DFT-HSE06 gives the (100) facet of tetragonal Co-Pt-Ni compound Co4Pt4Ni (space group I4/mmm) (7.9 Å film) a density of states within about 0.2 eV of the Fermi level of 0.276 states/eV per atom and a spin polarisation near the Fermi level of -16.19 %.

DFT-r2SCAN gives a thin film exposing the (001) face of Fe-Zn compound Fe4Zn3 (about 10 Å thick ({100} on the underlying cubic axes), with Hg for the outermost Zn) a density of states within about 0.2 eV of the Fermi level of 0.636 states/eV per atom, a spin polarisation near the Fermi level of -48.53 % and a largest spin moment on one atom of 2.923 μB.

DFT-r2SCAN predicts that rhombohedral ruthenium (Ru) (space group R-3m) has a density of states within about 0.2 eV of the Fermi level of 0.837 states/eV per atom and a mean Fermi velocity of 5.610 10⁵ m/s.

HSEsol predicts that cubic Eu-Pd compound EuPd3 (space group Pm-3m) has a density of states within about 0.2 eV of the Fermi level of 0.555 states/eV per atom, a spin polarisation near the Fermi level of 59.47 % and a largest spin moment on one atom of 6.153 μB.

DFT-r2SCAN predicts that the (001) facet of orthorhombic Sr-Zn-Ga compound SrZnGa2 (space group Cmcm) (10.1 Å film) has a density of states within about 0.2 eV of the Fermi level of 0.640 states/eV per atom.

DFT (LDA) predicts that the (110) facet of tetragonal V-Ni-Cu compound V2NiCu (space group P4/mmm) (7.0 Å film) has a density of states within about 0.2 eV of the Fermi level of 1.283 states/eV per atom.

DFT-PBEsol gives the (100) facet of orthorhombic HfGe (hafnium germanide) (space group Cmcm) (9.3 Å film) (remark: doubtful) a density of states within about 0.2 eV of the Fermi level of 0.649 states/eV per atom.

HSE03+SOC predicts that a (110) film of Mg8La (about 14 Å thick ({100} on the underlying cubic axes), with In for the outermost Mg) has a density of states within about 0.2 eV of the Fermi level of 0.506 states/eV per atom.

r2SCAN+rVV10+SOC gives the (100) surface of MgPdGa (space group Pnma) (5.8 Å film) a density of states within about 0.2 eV of the Fermi level of 0.451 states/eV per atom.

HSE12s gives the (10-10) facet of hexagonal Y-Ni-In compound YNi2In (space group P63/mmc) (3.8 Å film) a density of states within about 0.2 eV of the Fermi level of 0.544 states/eV per atom.

DFT-PBEsol predicts that the (100) facet of monoclinic Mg-Cu compound MgCu5 (space group C2/m) (7.8 Å film) has a density of states within about 0.2 eV of the Fermi level of 0.317 states/eV per atom.

DFT-HSE06 predicts that the (11-20) facet of hexagonal Cr-Ru compound CrRu3 (space group P-6m2) (5.3 Å film) has a density of states within about 0.2 eV of the Fermi level of 0.618 states/eV per atom.